1. Ti₃MoCu₂ (P4/mmm): DFT-r2SCAN volume 14.8 Å³/atom
2. Sc₃Pd₂Al₂Ga₂ (Pm): DFT-PBEsol volume 17.3 Å³/atom
3. CsBaTeF (P4/nmm): DFT-PBEsol volume 32.7 Å³/atom
4. MoVSe₄ (Pmma): rVV10 volume 21.0 Å³/atom